| formula | space group | method | result |
|---|---|---|---|
| Ag2YTe3 | C2/m, no. 12 | r2SCAN+rVV10 | electric field gradient Vzz at Y -2.51 ×10²¹ V/m²; EFG asymmetry parameter η at the Y site 0.39 |
| RbEu2F8 | C2/m | r²SCAN | electric field gradient Vzz at Rb -0.70 ×10²¹ V/m²; EFG asymmetry parameter η at the Rb site 0.47; Rb NQCC (absolute value) 2.25 MHz; max. NQR freq. (Rb) 1.17 MHz |